Computed values

Q: What does DFT (PBEsol) give for ruthenium substituting for hafnium (Ru_Hf) (15-fold site) in Hf3AlN (space group Cmcm) (1/18 substitution)?
A: The DOS within ~0.4 eV of E_F is 0.505 states/eV per atom.

Q: What does AM05 give for the (010) surface plane of Ti2WCu4Al (space group P2_1/m) (thickness t = 6.7 Å)?
A: The work function Φ is 3.54 eV.